DFT results

At the r2SCAN+rVV10 on r2SCAN geometries level, interstitial Ni in densified vitreous SiO2 (EF = Eg/2 above the VBM) (remark: not checked against measurements; the glass is a bond-switching model) shows a minimum-energy charge state q of 1 e.
According to HSE06 on r2SCAN geometries, Bi on As's site at the As core of the 30° Shockley partial in GaAs (F-43m) (Burgers vector 1/6⟨112⟩, line along ⟨110⟩, glide plane (111), core structure: glide set, with its core atoms paired along the line, one defect per 16.0 Å of line) (remark: not checked against measurements) has a most stable charge state at the dislocation core with the Fermi level at mid-gap of 0.00 e, an equilibrium charge state q in the bulk for EF = E_VBM + Eg/2 of 0.00 e and a Fermi level above the bulk VBM at which the defect at the core changes between charge states 0 and -2 of 0.88 eV.
At the HSE06 on r2SCAN geometries level, F_i at the 90° Shockley partial in cubic Si (Fd-3m, cubic) (Burgers vector 1/6⟨112⟩, line along ⟨110⟩, glide plane (111), core structure: glide set, with the single-period reconstruction, one defect per 15.4 Å of line) (remark: not checked against measurements) shows a most stable charge state at the dislocation core with the Fermi level at mid-gap of 1 e, an equilibrium charge state q in the bulk for EF = E_VBM + Eg/2 of 1 e, a Fermi level above the bulk VBM at which the defect at the core changes between charge states +1 and -1 of 0.75 eV and a charge transition level ε(+1/-1) in the bulk, relative to the VBM of 0.83 eV.
At the PBEsol on r2SCAN geometries level, an La atom inserted into amorphous MgAl2O4 (EF = Eg/2 above the VBM) (remark: not checked against measurements; a learned potential made the glass) shows a minimum-energy charge state q of 3 e.
According to PBEsol on r2SCAN geometries, an Co atom inserted into amorphous GeSe (EF = Eg/2 above the VBM) (remark: not checked against measurements; a learned potential made the glass; charge or spin leaves the guest in some cells) has a minimum-energy charge state q of 1 e.
At the HSE06 on r2SCAN geometries level, an Ru atom inserted into amorphous As2Se3 (EF = Eg/2 above the VBM) (remark: the same calculation in r2SCAN missed its lab check; a learned potential made the glass; the guest binds to a flaw of the glass in some cells) shows a minimum-energy charge state q of 0.00 e.
According to HSE06 on r2SCAN geometries, Si_Ga substitutional defect at a 90° Shockley partial with Sb core in cubic GaSb (F-43m, cubic) (Burgers vector 1/6⟨112⟩, line along ⟨110⟩, glide plane (111), core structure: glide set, with the double-period reconstruction, one defect per 17.3 Å of line) (remark: not checked against measurements; an electronic state is unsure) has a most stable charge state at the dislocation core with the Fermi level at mid-gap of -1 e and an equilibrium charge state q in the bulk for EF = E_VBM + Eg/2 of 1 e.
According to DFT-r2SCAN, an Mg atom inserted into amorphous ZrSiO4 (EF = Eg/2 above the VBM) (remark: not checked against measurements; a learned potential made the glass) has a minimum-energy charge state q of 2 e.
At the HSE06 on r2SCAN geometries level, Fe_In substitutional defect at a 90° Shockley partial with P core in cubic InP (F-43m, cubic) (Burgers vector 1/6⟨112⟩, line along ⟨110⟩, glide plane (111), core structure: glide set, with the double-period reconstruction, one defect per 16.7 Å of line) (remark: not checked against measurements) shows a most stable charge state at the dislocation core with the Fermi level at mid-gap of -1 e, an equilibrium charge state q in the bulk for EF = E_VBM + Eg/2 of -1 e and a charge transition level ε(0/-1) in the bulk, relative to the VBM of 0.62 eV.
At the DFT-r2SCAN level, an W atom inserted into amorphous TiO2 (EF = Eg/2 above the VBM) (remark: not checked against measurements; a learned potential made the glass) shows a minimum-energy charge state q of 6 e.
At the HSE06 on r2SCAN geometries level, Be substituting for Ga at a c-type threading screw dislocation (TSD) in hexagonal GaN (P6_3mc, hexagonal) (b = [0001], u = [0001], lowest-energy core of those found, linear defect density 1/(10.4 Å)) (remark: not checked against measurements) shows a most stable charge state at the dislocation core with the Fermi level at mid-gap of 1 e, an equilibrium charge state q in the bulk for EF = E_VBM + Eg/2 of -1 e, a Fermi level above the bulk VBM at which the defect at the core changes between charge states +1 and -1 of 1.96 eV and a charge transition level ε(0/-1) in the bulk, relative to the VBM of 0.39 eV.
According to HSE06 on r2SCAN geometries, an extra Be atom in hydrogenated amorphous silicon nitride (SiN:H) with 20% H (Fermi level at mid-gap) (remark: not checked against measurements; the glass is a bond-switching model; no lower charge was tried; the guest binds to a flaw of the glass in some cells) has a minimum-energy charge state q of 0.00 e.
According to HSE06 on r2SCAN geometries, an Ga atom inserted into amorphous Y2O3 (EF = Eg/2 above the VBM) (remark: not checked against measurements; a learned potential made the glass) has a minimum-energy charge state q of 3 e.
At the HSE06 on r2SCAN geometries level, cadmium on the aluminum sublattice at a threading edge dislocation with b = 1/3⟨11-20⟩ in hexagonal AlN (P6_3mc, hexagonal) (Burgers vector 1/3⟨11-20⟩, line along [0001], glide plane (1-100), core structure: 4 ring, one defect per 10.0 Å of line) (remark: not checked against measurements) shows a most stable charge state at the dislocation core with the Fermi level at mid-gap of -1 e, an equilibrium charge state q in the bulk for EF = E_VBM + Eg/2 of -1 e, a Fermi level above the bulk VBM at which the defect at the core changes between charge states 0 and -1 of 1.46 eV, a charge transition level ε(+1/0) in the bulk, relative to the VBM of 0.31 eV and a charge transition level ε(0/-1) in the bulk, relative to the VBM of 1.01 eV.
According to PBEsol on r2SCAN geometries, one extra Ni atom in phosphosilicate glass whose P:Si atomic ratio is 1:8 (EF = Eg/2 above the VBM) (remark: not checked against measurements; the glass is a bond-switching model) has a minimum-energy charge state q of 1 e.
At the DFT-r2SCAN level, a single W interstitial in borosilicate glass containing four B per 15 Si atoms (EF = Eg/2 above the VBM) (remark: not checked against measurements; the glass is a bond-switching model; no lower charge was tried) shows a minimum-energy charge state q of 0.00 e.
According to PBEsol on r2SCAN geometries, an extra W atom in amorphous Ta3N5 (Fermi level at mid-gap) (remark: not checked against measurements; a learned potential made the glass; this method may prefer other sites) has a minimum-energy charge state q of 6 e.
According to HSE06 on r2SCAN geometries, one extra Rh atom in phosphosilicate glass whose P:Si atomic ratio is 1:8 (EF = Eg/2 above the VBM) (remark: not checked against measurements; the glass is a bond-switching model) has a minimum-energy charge state q of 1 e.
According to DD-PBE0 on r2SCAN geometries, one excess Ta atom in hydrogenated a-SiN at 20 at.% H (EF = Eg/2 above the VBM) (remark: not checked against measurements; the glass is a bond-switching model) has a minimum-energy charge state q of 1 e.
At the DD-PBE0 on r2SCAN geometries level, an extra Co atom in borophosphosilicate glass with 3 B and 2 P per 14 Si (EF = Eg/2 above the VBM) (remark: not checked against measurements; the glass is a bond-switching model) shows a minimum-energy charge state q of 2 e.
According to DFT-r2SCAN, an Ir atom inserted into amorphous Al2SiO5 (EF = Eg/2 above the VBM) (remark: not checked against measurements; a learned potential made the glass) has a minimum-energy charge state q of 0.00 e.
According to DD-PBE0 on r2SCAN geometries, an Mg atom inserted into amorphous Na2Si2O5 (EF = Eg/2 above the VBM) (remark: not checked against measurements; a learned potential made the glass) has a minimum-energy charge state q of 2 e.
According to r2SCAN+rVV10 on r2SCAN geometries, an isolated Ag atom dissolved interstitially in an amorphous Si-rich SiN:H dielectric (H atomic fraction 13%) (EF = Eg/2 above the VBM) (remark: not checked against measurements; the glass is a bond-switching model; no lower charge was tried) has a minimum-energy charge state q of -1 e.
At the HSE06 on r2SCAN geometries level, interstitial Zn in amorphous SiBCN containing 8% H (EF = Eg/2 above the VBM) (remark: not checked against measurements; the glass is a bond-switching model; no lower charge was tried; the guest binds to a flaw of the glass in some cells) shows a minimum-energy charge state q of 0.00 e.